| Compound | System | Method | Remark | Result |
|---|---|---|---|---|
| bare tetragonal SrTiO3(001), SrO-ended | ordered monolayer of the alcohol C12H26O (R-OH → RO* + H*, R = dodecyl, H* on a surface anion), 3.3 molecules/nm², 1 per cell | BEEF-vdW on rev-vdW-DF2 geometries | not checked against measurements | reaction energy per molecule (from the uncoated surface and the gas, negative if favourable) -1.87 eV |
| bare MgO(100) | ordered monolayer of the amine C4H11N (R-NH2 → RNH2*, R = butyl), 4.55 molecules per nm², 2 per cell | rev-vdW-DF2 | not checked against measurements | reaction energy per molecule (from the uncoated surface and the gas, negative if favourable) -0.87 eV; reaction energy per area (from the uncoated surface and the gas, negative if favourable) -4.0 eV/nm² |
| clean nickel (111) surface | ordered monolayer of the sulfonic acid C4H10O3S (R-SO3H → RSO3* + ½ H2, R = butyl), 3.85 molecules/nm², 1 per cell | rev-vdW-DF2 | not checked against measurements | reaction energy per molecule (from the uncoated surface and the gas, negative if favourable) -1.28 eV; reaction energy per area (from the uncoated surface and the gas, negative if favourable) -4.9 eV/nm²; work function of the uncoated surface 5.37 eV |
| clean tantalum (110) surface | ordered monolayer of the sulfonic acid C18H38O3S (R-SO3H → RSO3* + ½ H2, R = octadecyl), 4.35 molecules/nm², 1 per cell | optB88-vdW on rev-vdW-DF2 geometries | not checked against measurements | reaction energy per molecule (from the uncoated surface and the gas, negative if favourable) -4.63 eV |
| bare TiN(100) | ordered monolayer of the alcohol C18H38O (R-OH → RO* + ½ H2, R = octadecyl), 3.2 molecules per nm², 2 per cell | rev-vdW-DF2 | not checked against measurements | reaction energy per molecule (from the uncoated surface and the gas, negative if favourable) -2.68 eV; reaction energy per area (from the uncoated surface and the gas, negative if favourable) -8.6 eV/nm²; work function of the uncoated surface 3.19 eV |
| bare AlN(10-10) surface | ordered monolayer of the amine C12H27N (R-NH2 → RNH2*, R = dodecyl), 3.24 molecules/nm², 1 per cell | r2SCAN+rVV10 on rev-vdW-DF2 geometries | not checked against measurements; protons moved, so the layer isn't quite the equation's product | reaction energy per molecule (from the uncoated surface and the gas, negative if favourable) -3.53 eV |
| clean aluminum (111) surface | ordered monolayer of the phosphonic acid C11H23O3P (R-PO(OH)2 → RPO3H* + ½ H2, R = undec-10-enyl), 4.15 molecules/nm², 2 per cell | BEEF-vdW on rev-vdW-DF2 geometries | not checked against measurements; a thicker slab binds a little more weakly | reaction energy per molecule (from the uncoated surface and the gas, negative if favourable) -2.87 eV |